| compound | symmetry | case | measured | theory | remark | result |
|---|---|---|---|---|---|---|
| rutile SnO2 | - | -3% uniaxial deformation along [001], cell otherwise fixed | unstrained SnO2 (rutile, P42/mnm): highest zone-centre phonon 782 cm⁻¹ (single crystal, B2g, Raman active) | rigid-ion Morse (force field) | without LO-TO splitting | top optical phonon 889 cm-1 |
| In3GaSe2S2 | P3m1 | - | - | LDA | - | mean electron mass 0.09 m_e |
| CoNiCu2 | Cmmm | - | - | MACE-MPA-0 (machine-learned potential) | without LO-TO splitting | top optical phonon 262 cm-1 |
| InFe3O6 | R3 | biaxially strained by +1.5% in the (0001) plane | - | PET-OMat-S (machine-learned potential) | - | volume 11 Å³/atom |
| fcc Y | Fm-3m | - | Y (hcp, P63/mmc): bulk modulus 40 GPa (equation of state fit) | PBEsol | - | bulk modulus 42 GPa |
| SbVSe4 | - | two-dimensional crystal, uniaxial strain of +1.6% in the sheet plane, transverse to the shortest primitive vector | - | HSEsol | - | largest spin moment on one atom 1.673 μB |
| ordered Hf0.5Zr0.5N | P-6m2 | - | - | PBEsol | - | density of states within about 0.2 eV of the Fermi level 0.259 states/eV per atom |
| InGaAlP3 | Imm2 | - | - | r2SCAN | doubtful | mean electron mass 0.37 m_e |